Computed values

At the HSE06+D3(BJ) level, IF (iodine(I) fluoride) [Cmcm, #63] shows a calculated energy gap of 1.66 eV. According to HSE06 hybrid DFT, ZrIr₂Cu [P4/mmm, #123] has a calculated energy gap of 0.00 eV. According to r2SCAN meta-GGA, Sr4Ir4AlSnSi2 [I4mm] has a volume of 23.9 Å3/atom. According to PET-OMat-S (machine-learned potential), NaN3 [R-3m] has a formation energy of -0.20 eV atom⁻¹. As measured, it has a formation enthalpy of 21 kJ/mol. At the PET-OMAD-S (machine-learned potential) level, Mg₃Sn₂Te₅ [C2/m, #12] (remark: without LO-TO splitting) shows a highest-frequency Γ mode without LO–TO splitting of 208 cm⁻¹. At the r2SCAN meta-GGA level, Pb₄SnS₃Se₂ [Imm2, #44] shows a lowest ω_opt(Γ) (< 0 if imaginary) of -119.7 cm⁻¹. At the DFT-LDA level, TaNbCr₄C₄N₂ [Imm2, #44] shows an electronic DOS in a window of about ±0.4 eV centered on the Fermi energy of 0.384 states/eV per atom. At the PET-OMat-S+D3(BJ) (machine-learned potential) level, Ca₂Au₂AsP [C2/m, #12] shows a formation energy of -0.90 eV atom⁻¹. According to HSE06 hybrid DFT, HfRuP [P-62m] has a calculated energy gap of 0.00 eV. When HfRuP (P-62m) is measured, the band gap is 0 eV (hexagonal Fe2P type, a metal, no gap). At the BEEF-vdW level, Rb3Ag2AuCl6 [C2/m] (remark: doubtful) shows a harmonic mean of the directional hole effective masses of 4.473 m₀. At the r²SCAN+rVV10 level, MoTe₂ (molybdenum(IV) telluride) [P-6m2, #187] ((0001)-plane biaxial strain: +3%) shows an out-of-plane strain normal to (0001) of -1.009 %. At the HISS level, Zr3SiSe [Cmcm] (+2.4% biaxial strain in the (001) plane) shows a volume of 21.0 Å3/atom. At the DFT-LDA level, WTaNbAl₉ [Fmm2, #42] shows a formation energy of -0.30 eV atom⁻¹. According to r2SCAN meta-GGA, MgInI₂Cl [P4/mmm, #123] has a volume of 33.2 Å3/atom. At the PBEsol+DMFT level, MgSc₂Ru [P4/mmm, #123] (in the MgSc₂Zr lattice) shows a calculated energy gap of 0.00 eV. According to HSE12, MgZnYSi₂ [Pmmm, #47] (remark: doubtful: the cell and its end members may not have kept one structure) has a formation energy referenced to the P4/mmm phases of Mg₂YSi₂ and Zn₂YSi₂ of -11.74 meV per atom. According to DFT-LDA, Ba₂CdSeO₆ [Fm-3m, #225] has a volume of 13.0 Å3/atom. At the r²SCAN+rVV10 level, AlGaSb₂O₈ [P2, #3] ((001)-plane biaxial strain: +1%) shows a volume of 10.3 Å3/atom. At the HISS level, TaNbBi2O10 [Amm2] shows a lowest ω_opt(Γ) (< 0 if imaginary) of 50.11 cm⁻¹. According to PET-OMat-S (machine-learned potential), PdPtSi₂ [Pmc2₁, #26] has a lowest ω_opt(Γ) (< 0 if imaginary) of 34.95 cm⁻¹. At the DFT-LDA level, Zn₄OTe₃ [P-43m, #215] (remark: doubtful: it includes the strain energy of another functional's geometry) shows a formation energy of -0.51 eV atom⁻¹. According to DFT-LDA, BaNiPF [P4/nmm, #129] ((001)-plane biaxial strain: +1.6%) has a calculated energy gap of 0.00 eV. At the EAM (force field) level, Au3Cu [I4/mmm] (+2.4% biaxial strain in the (100) plane, other dimensions held) (remark: without LO-TO splitting) shows a highest-frequency Γ mode without LO–TO splitting of 145 cm⁻¹. According to r2SCAN meta-GGA, SrGaSi [P-6m2, #187] has a cell parameter a of 4.179 Å, a c-axis length of 4.735 Å, a theoretical density of 4.300 g cm⁻³ and an avg. NN distance rNN of 2.735 Å. According to r²SCAN+rVV10+SOC, WAl₂ [Cmcm, #63] (at a pressure of 3 GPa) has an electronic DOS in a window of about ±0.2 eV centered on the Fermi energy of 0.243 states/eV per atom. At the DFT (PBEsol) level, Pb₇Sn₃ [C2/m, #12] shows a volume of 29.0 Å3/atom. According to HSE06 hybrid DFT, Zn₂GeSiN₄ [I-42m, #121] has a calculated lowest direct bandgap of 3.290 eV and a harmonic mean of the directional hole effective masses of 1.219 m₀. At the HSE06 hybrid DFT level, Co₄Mn₃Fe [Im-3m, #229] shows a net magnetization of 2.66 μ_B/atom. At the r²SCAN+rVV10+SOC level, AgCuIn2Se2S2 [P1] shows a formation energy of -0.58 eV atom⁻¹. According to r2SCAN meta-GGA, AgAsS [Pnma, #62] has a formation energy of -0.13 eV atom⁻¹. According to r2SCAN meta-GGA, La₃CuSnSe₇ [P6₃, #173] has a lowest ω_opt(Γ) (< 0 if imaginary) of 38.27 cm⁻¹. According to HSE06 hybrid DFT, PdZn₃N [Pm-3m, #221] has a νH of 0.381, an aggregate compressional wave velocity VP of 4.530 km s⁻¹, a polycrystalline shear wave velocity of 1.988 km s⁻¹ and a θD from the mean sound velocity of 280.1 K.